First-principles data

MoZnB4 (#71) was studied in DFT-PBEsol, where its formation energy from the elements equals -0.03 eV/atom.

Within DFT-PBEsol, InTaO4 (C2/m) (+1.5% uniaxial strain along [010]) is found to have a lowest Γ-point phonon frequency excluding acoustic modes (imaginary reported as negative) of 58.75 1/cm, a mean high-frequency relative permittivity of 4.281 and an isotropically averaged refractive index n(λ → ∞) of 2.069.

Li2BeSiTe4 (I-4) (at 6 GPa) was studied in DFT-r2SCAN, where its average volume per atom equals 24.0 Å^3/atom.

Al2In2PAsSb2 (#8) was studied in TM, where its enthalpy of mixing ΔH_mix from the Cm end members In4PAsSb2 and Al4PAsSb2 equals 8.425 meV per atom.

Al2CO (R-3m) (at 3 GPa) was studied in DFT-r2SCAN, where its lowest Γ-point phonon frequency excluding acoustic modes (imaginary reported as negative) equals 157.3 1/cm, its Tr(κL)/3 at room temperature equals 18.26 W/m·K, its κ_lat ⊥ c at room temperature equals 19.10 W/m·K and its lattice thermal conductivity (κxx + κyy + κzz)/3 at room temperature with one isotope per element equals 18.27 W/m·K.

Within DFT-HSE06, Ba2Bi2O2Te3 (C2/m) (on the lattice of Ba2Bi2O2Se3) is found to have a computed smallest valence-to-conduction band gap at the same k-point of 1.710 eV.

Within vdW-DF3-opt2, SrPtP (P63/mmc) is found to have an electronic DOS in a window of about ±0.2 eV centered on the Fermi energy of 0.574 states/eV per atom.

Within BEEF-vdW, ScBrI2 (Cm) is found to have an average volume per atom of 49.5 Å^3/atom.

AgAl5 (#1) was studied in DFT-PBEsol, where its average volume per atom equals 16.4 Å^3/atom.

TaPdGe (#186) was studied in DFT-PBEsol, where its average volume per atom equals 15.6 Å^3/atom.

Within DFT-HSE06, LaPd2Ga3 (#191) is found to have an electronic DOS in a window of about ±0.2 eV centered on the Fermi energy of 0.333 states/eV per atom.

CsSnGaF6 (#1) (-3.6% uniaxial strain along [001], other dimensions held) was studied in DFT-HSE06 (remark: doubtful: this method may have relaxed the cell to another structure than the given one), where its computed electronic band gap equals 5.61 eV.

pyrite-type silica was studied in DFT-r2SCAN, where its bulk modulus K equals 351 GPa. Experiment gives SiO2 (amorphous) a bulk modulus of 38 GPa (293 K).

Zr2MgAl (Cmmm) was studied in DFT-HSE06, where its electronic DOS in a window of about ±0.2 eV centered on the Fermi energy equals 0.552 states/eV per atom.

Within r2SCAN+D3(BJ), LuScS2BrCl (#25) is found to have a CBM effective mass of 1.56 m₀.

Within DFT-HSE06, Li3CoO4 (#65) (remark: not the ground state; doubtful) is found to have a hole effective mass mh* harmonically averaged over directions of 2.066 m₀.